Calculations on Hf3S2Se2Te2 [C2/m] with LDA yield an electronic density of states near the Fermi level (within about 0.2 eV) of 0.162 states/eV per atom.
Calculations on a two-dimensional (2D) nanosheet of Sb2SeTe2 [R3m] (1 ML) with PBE+D3(BJ) (remark: doubtful) yield a CBM depth below vacuum of 4.0 eV.
Calculations on MgCd2Te3 [Imm2] with PBE+D3 yield a calculated E_g of 1.3 eV.
With r2SCAN+D3(BJ)-ATM, we obtain for a neutral oxygen self-interstitial in caesium iodate (CsIO3) [R3m] (35-atom host supercell, chemical potentials taken from the elemental phases) (remark: doubtful: it includes the strain energy of another functional's geometry) a formation energy E_f of 1.6 eV.